Calculated properties

formula, case, functional, remark, reactant Ead (negative for exothermic adsorption) [eV]
"SiO₂(101) (α-cristobalite, 4.9 single silanols/nm²)", "reaction Sn-O-H* + SiH3(NiPr2) → Sn-O-SiH3* + HNiPr2 (next cycle's ligand exchange; following O-H* + SnCl4 → O-SnCl3* + HCl and then O-SnCl3* + H2O → O-SnCl2(OH)* + HCl and then O-SnCl2(OH)* + H2O → O-SnCl(OH)2* + HCl and then O-SnCl(OH)2* + H2O → O-Sn(OH)3* + HCl; the grafted Sn is bonded to one O and one OH of the surface), A_cell = 1.63 nm²", HSE06-D3(BJ)//r2SCAN+rVV10 with a ωB97M-V cluster correction, not checked against measurements; the starting surface has a lower form, -0.80